First-principles data

According to r²SCAN, PdNaCsI$_2$Br$_4$ (space group I$\bar{4}$m2, No. 119) (remark: doubtful: the cell and its end members may not have kept one structure) has an energy of mixing from Cs2PdI2Br4 and Na2PdI2Br4 in the I4/mmm structure of 6.795 meV/atom.